| crystal | space group | functional | result |
|---|---|---|---|
| Ni2AsSe | P-6m2 | DFT-PBE | net magnetization 0.0 Bohr magnetons per atom |
| LuScCuGa | P4/nmm | DFT-PBEsol | net magnetization 0.0 Bohr magnetons per atom |
| Cr2OCl2 | C2/c | r2SCAN+U fit to orders | magnon bandwidth from energy mapping 51 meV; Weiss temperature θ from a fit to spin-configuration energies -291 K; magnon velocity from energy mapping 11.0 km s⁻¹; mean-field T_N from exchange constants fitted to magnetic orderings 412 K |
| AgGaSi2P4 | Pm | HSEsol | calculated band-gap energy 0.0 eV |
| NaCaSb | F-43m | DFT-HSE06 | calculated band-gap energy 2.2 eV |
| KYThTe4 | P2_1/m | DFT-HSE06 | calculated lowest direct bandgap 2.04 eV |
| CsMnAu4Zn3 | Cm | DFT-r2SCAN | maximum local moment m_max 4.12 μB; μ_0M_s 0.25 T; absolute value of the spin polarization at EF 7 %; energy change from FM to the most stable non-FM ordering 7 meV per magnetic atom |
| LiBa3Bi2 | I4/mmm | DFT-r2SCAN | ρ_calc 5.96 g/cc; E_hull (compound itself excluded from the hull) 22 meV per atom; E_coh 3.05 eV per atom; density of states at the Fermi level 0.25 per eV per atom |